First-principles data

ZnSnS2 in P-6m2 | DFT-LDA | calculated minimum direct band gap 1.296 eV
Pb4SeTe3 in R-3m, +1.5% uniaxial strain along [11-20] | rev-vdW-DF2 | volume 34.5 Å³ per atom